Simulation summary

r2SCAN+rVV10 run on GeO2 in non-crystalline form, reaction Ge-O + HBr → Ge-Br + H-O of one molecule with one Ge-O bond, at one 1.74 Å bond picked as typical, with the attacked Ge bonded to 4 O, and the leaving O to 2 Ge at an angle of 127° to the bond, in the product (remark: a learned potential made the glass; the attacked bond doesn't fully break) finished: internuclear distance r between the attacked germanium and the leaving oxygen = 2.00 Å, Ge–Br distance (attacked atom to the molecule's Br) = 2.44 Å, distance between the attacking molecule's bromine and the transferring hydrogen = 3.76 Å, distance between the leaving O and the transferred H = 0.98 Å
HSE06 run on cubic boron nitride, vacancy-assisted diffusion of substitutional Zn on B sites, path: the lowest for long-range travel, charge -4 (remark: the pair may not be bound; not checked against measurements) finished: migration energy = 3.28 eV, activation volume for migration (positive when the barrier increases with pressure) = 0.5 Å^3, minimum ∂Em/∂ε_biax over orientations, (001) plane, tensile strain positive = -143 meV/%, highest slope of migration energy vs. tensile biaxial strain in the (001) plane among hop orientations = 160 meV/%, smallest signed change in migration barrier per unit tensile strain over all orientations, uniaxial stress along [110] = -99 meV/%, highest change in migration barrier per unit tensile strain over all orientations, uniaxial stress along [110] = 86 meV/%
PBEsol ΔSCF on r2SCAN+rVV10 geometries run on clean W(110) surface, C atom (bonded to 2 H, N and C; one of 2 alike) of intact adsorbed trimethyl(pyrrolidino)silane, coverage 0.88 per nm² (remark: its lab check passed, but had no case like this) finished: C 1s BE (vs. EF, one-point calibration to experiment) = 285.67 eV
DD-PBE0 on HSE06 geometries run on α-alumina, Re incorporated on the Al sublattice, charge +1, spin 3/2, about C3 symmetry, nucleus: Re with 6 O at 1.98 to 2.02 Å, part of the defect and with the most spin finished: Voronoi atomic spin population ρ = 2.293 electrons